First-principles data

Compound; Symmetry; Case; Functional; Remark; Result; expt.
MgRuO3; R3c, no. 161; -; HSE; -; net magnetic moment μ 0.40 μ_B/atom; -
Ge2SiN4; Cc, no. 9; neutral Ge vacancy (site 1 of 2), supercell size: 28 atoms; GGA-PBE; -; total spin moment ms of the cell 4 μ_B; -
CaZnO2(11-20) surface; R-3m, no. 166; 6.4-Å-thick slab; r²SCAN; -; ionisation energy 4.25 eV; -
NiAl3; C2/m, no. 12; -; GGA-PBEsol; -; "length of lattice vector a 8.827 angstrom; b-axis length 2.798 angstrom; lattice parameter c 4.599 angstrom; calculated density 4.173 g/cm³; average distance from each atom to its closest neighbor 2.566 angstrom; conventional-cell β 101.9 deg"; NiAl3 (ε, Pnma): density 3.95 g/cm³
WMoB4(11-20) surface; R3m, no. 160; 9.0-Å-thick slab; GGA-PBEsol; -; surface energy σ 3.34 J/m2; -
Sb2SSeTe; R3m, no. 160; neutral Sb-on-S antisite defect, 35-site supercell, all Δμ = 0 relative to the elemental phases; DFT-LDA; doubtful: it includes the strain energy of another functional's geometry; defect formation energy 0.74 eV; -
rutile GeO2; -; neutral Ge vacancy, supercell size: 48 atoms; PBEsol+D3(BJ); doubtful: the moment doesn't fit the electron count, so bands are partly filled on this k-mesh; "total spin moment ms of the cell 3.691 μ_B; maximum spin magnetic moment on a single atom 0.486 μ_B"; -
BiSb3Se4Te2; -; neutral Bi-on-Se antisite defect (site 2 of 4) in a sheet, supercell size: 20 atoms; HSE; doubtful; conduction band minimum below the vacuum level 5.00 eV; -
BiSbSe3; -; sheet; HSE; -; conduction band minimum below the vacuum level 4.77 eV; -
β-Ga2O3; C2/m, no. 12; -; DFT-LDA; -; "length of lattice vector a 12.13 angstrom; b-axis length 3.016 angstrom; lattice parameter c 5.751 angstrom; calculated density 6.090 g/cm³; average distance from each atom to its closest neighbor 1.847 angstrom; conventional-cell β 103.7 deg"; a = 4.982, c = 13.433 Å (298 K, on the paper's own axes), density 5.88 g/cm³ (β, X-ray density)
In3P2As; P3m1; neutral In-on-P antisite (site 2 of 2), 24-atom cell; RPBE; -; calculated occupied-unoccupied gap 0.000 eV; -
ScInO3; R-3, no. 148; -; r²SCAN; -; harmonic mean of the directional hole effective masses 1.825 m_e; -
Co3PdSi4; R3; -; r2SCAN+rVV10; -; density of states N(E) averaged over approximately EF ± 0.4 eV 0.352 states/eV per atom; -
ZrTiSi2; Pmc21; -; GGA-PBE; -; E_f -0.82 eV per atom; -
B2 HfCo; Pm-3m, no. 221; -; GGA-PBEsol; "not the ground state; doubtful"; maximum spin magnetic moment on a single atom 0.382 μ_B; -
Ga3AlP3As(010) surface; Cm, no. 8; 7.9-Å-thick slab; DFT-LDA; -; conduction band minimum below the vacuum level 4.38 eV; -